* clean Cu(111), reaction CH3S* → CH3* + S* at a full inhibitor layer of methanethiol (bound by MeSH → CH3S* + ½ H2; 6.1 per nm²), slab cell with a surface area of 1.48 nm²: r²SCAN+rVV10 dTS(S–C) of the bond cleaved in the reaction 2.48 angstrom, lower bound on the saddle-point imaginary frequency 272 cm⁻¹, ZPE correction to Ea -0.07 eV
* SrCu2Si2 (I4/mmm), r2SCAN structure: PBEsol + Boltzmann transport with a constant mean free path (remark: the same calculation in r2SCAN missed its lab check) ordinary low-field Hall coefficient RH for B ∥ a at 295 K (negative for electrons) 0.640 ×10⁻¹⁰ m³/C, RH (ordinary, B → 0, B ∥ c, T = 295 K, negative if electron-like) -0.215 ×10⁻¹⁰ m³/C, ordinary ⟨RH⟩ (295 K, B → 0, orientation average) 0.355 ×10⁻¹⁰ m³/C
* hafnium oxide (P21/c), baddeleyite cell with a < b < c and β = 100°, uniaxially strained normal to the (010) plane at fixed in-plane lattice parameters: DFT (PBEsol) true tensile stress σ at ε = 1.2% 5.01 GPa, true tensile stress σ at ε = 3% 11.9 GPa, true tensile stress σ at ε = 6% 20.9 GPa, true tensile stress σ at ε = 7.5% 23.5 GPa, true tensile stress σ at ε = 8.2% 24.2 GPa, true tensile stress σ at ε = 9% 24.1 GPa
* gas-phase reaction WCl5 + SiH(OSiH3)3 → WHCl4 + SiCl(OSiH3)3, second reactant: a molecular model of a hydride; surface modeled: silica: r²SCAN-D4//ωB97X-D3(BJ) (remark: not checked against measurements; strong spin-orbit coupling is left out) enthalpy change from reactants to products at 298 K -15.1 kJ mol⁻¹
* dehydrated amorphous SiO2 with strained, exposed Si sites and 1.4 free OH/nm², C atom (bonded to H, C and N; one of 2 alike) of intact adsorbed imidazole, θ = 0.69 nm⁻²: r²SCAN+rVV10 (remark: one small patch, and a learned potential made the glass; the surface is metastable, as it has a lower form) C–H bond length 1.08 angstrom, bond distance R(C–C) 1.36 angstrom, C–N bond length 1.38 angstrom, Δz above the uppermost heavy atom of the adsorbate-free surface 0.8 angstrom
* MoOBr2⁻ formation by electron attachment to gas-phase MoOBr3 with loss of a neutral bromine atom: CCSD(T)//ωB97X-D3(BJ) (remark: not checked against measurements; some of this molecule's thresholds have a large triples correction) thermodynamic threshold energy at 0 K 0.48 eV
* amorphous Si3N4 with 4.3 NH2 and 4.3 NH per nm², reaction Mo(CO)6 → MoC6O6(NH2)* (in which the surface's Si-N bond parts, with what it took from the surface in brackets) at a full inhibitor layer of butanal (bound by butanal → C4H8O*; 0.9 per nm²), 1.16 nm² cell: optB88-vdW//r²SCAN+rVV10 (remark: not checked against measurements; from a constrained structure, not a true saddle; its edge-sharing tetrahedra may be unusually reactive; one patch of a glass that a learned potential made; the slab has a lower form) ETS relative to the separated reactants 0.72 eV, barrier height measured from the adsorbed state 1.47 eV, transition-state energy difference between the inhibited and uninhibited surfaces (inhibited − uninhibited, each at its best site) -0.18 eV
* aqueous cleavage of the Si-O bond of Si(OH)-O at a corner of the prism Si6O9, on the edge between its two triangles, whose other corners bear H (a cluster model of SiO2) by acid hydrolysis with H3O⁺, 3 added explicit waters, c(etchant) = 1 mol/L, along the associative path: r²SCAN-D4/SMD//B3LYP-D4 (remark: this method missed its lab check; probably too high, as the hydronium must stay beside the bond) ΔG‡(25 °C, largest rise from reactants or any earlier minimum) 97.6 kJ mol⁻¹, per-bond log10 TST rate (rate in s⁻¹) for 1 M etchant at T = 25 °C -4.3
* indium gallium zinc oxide (R3m), fluorine dopant on an oxygen site (FO), Wyckoff site 3a, neighbours Ga: 1, Zn: 3, mean distance 1.98 Å, each chemical potential equal to the energy per atom of the pure element: rev-vdW-DF2 with HSE06 band edges (remark: not checked against measurements) formation energy for EF in the middle of the band gap -1.83 eV, equilibrium charge state for a mid-gap Fermi level 1 e
* thermal ALD of Ir on Ir(111) from Ir(Me-amd)(CO)2, then SiH4, doses: 10 Pa for 2 s then 100 Pa for 10 s, with 5 s purges, Me-amd: N,N'-dimethylacetamidinate: a mean-field microkinetic model on r²SCAN+rVV10//rev-vdW-DF2 (worse than guessing on published processes) (remark: this model missed its lab check; the model has no sink for the precursor's carbon, so any that stays limits growth; unlimited, CVD-like growth from an endless supply of gas, with solid Si favoured) net Ir deposition per ALD cycle at 300 °C 0.76 atoms/nm², net Ir deposition per ALD cycle at 400 °C 28 atoms/nm²
* aqueous-phase [TaF(OH)5]−, geometry: octahedral, multiplicity: 1: ωB97M-V/SMD//B3LYP-D4 with no outer waters IAO partial charge of Ta 2.02 e, q_IAO(F ligand) -0.60 e, average IAO charge per hydroxide ligand -0.48 e, most positive IAO partial charge among the hydrogen atoms 0.401 e
* the gas-phase reaction Zr(NEtMe)(OMe)3 → ZrH(OMe)3 + MeN=CHMe: transition-state theory on ωB97M(2)//PBE0-D3(BJ) (remark: not checked against measurements; the saddle lies below the separated products) lg(k∞/s⁻¹) at T = 200 °C -5.1, lg(k∞/s⁻¹) at T = 300 °C -1.9, lg(k∞/s⁻¹) at T = 400 °C 0.4
* isolated Na⁰–In⁰ atom pair, lowest-lying state found, measured from the free-atom dissociation limit: scalar-relativistic MP2 (remark: not checked against measurements) interaction potential at an internuclear distance of 0.5 Å 1051.2 eV, interaction potential at an internuclear distance of 0.6 Å 597.0 eV, interaction potential at an internuclear distance of 0.7 Å 362.8 eV, interaction potential at an internuclear distance of 0.8 Å 233.0 eV, interaction potential at an internuclear distance of 0.9 Å 152.2 eV, interaction potential at an internuclear distance of 1 Å 97.00 eV
* bare (-111) surface of monoclinic ZrO2, Si atom (in C3H9Si; bonded to 3 C, and to O of the surface) of reacted SiMe3Cl (split into C3H9Si (on O) and Cl (on Zr)), θ = 0.75 nm⁻²: HSE06 ΔSCF on r²SCAN+rVV10 geometries (remark: its lab check passed, but had no case like this; other products may be lower) Si 2p3/2 core-level binding energy (CLBE, from the surface's pre-adsorption vacuum level, aligned to one measured peak) 105.92 eV
* HCN* on Si-terminated HfSi(210) (cell axes b < c < a): optB88-vdW//rev-vdW-DF2 (remark: the same calculation in rev-vdW-DF2 missed its lab check on binding energies) harmonic-oscillator adsorption free energy at 10 Pa, 200 °C -0.43 eV, harmonic-oscillator adsorption free energy at 10 Pa, 300 °C -0.17 eV, harmonic-oscillator adsorption free energy at 10 Pa, 400 °C 0.08 eV
* amorphous In-Ga-O with In:Ga = 1:5, O atom (of a hydroxyl; neighbours Ga at 1.85 Å (which has 4 O), Ga at 1.97 Å (5 O); H at 1.019 Å; 1.02 Å from the defect) at interstitial H (charge -1; as a hydroxyl; nearest metals Ga at 2.5 Å, Ga at 2.5 Å, Ga at 2.7 Å, Ga at 3.0 Å and Ga at 3.1 Å): LAK ΔSCF on r²SCAN geometries (remark: a learned potential made the glass; metals trap two of the electrons, and in HSE06 such forms are almost never as stable as charge +1; includes a lasting rearrangement of the glass; without the cell's charged background, about 0.2 eV higher per unit of positive charge) XPS chemical shift ΔEb of the O 1s level relative to its mean in the defect-free film 0.73 eV